First-principles data

Crystal	Space group	Method	Result
SnSi2Ge3	Cm	mBJ	computed largest E$_g$ near the Fermi energy 0.709 eV; computed E$_{LUMO}$ − E$_{HOMO}$ 0.709 eV
BaCaHfZrO6	I-4	mBJ	effective mass of electrons 1.32 m₀